Computed values

| Crystal | Symmetry | System | Theory | Remark | Highest-frequency Γ mode without LO–TO splitting [1/cm] |
|---|---|---|---|---|---|
| Ir3Nb | Pm-3m | under an applied pressure of 2 GPa | DFT-PBEsol | without LO-TO splitting | 177 |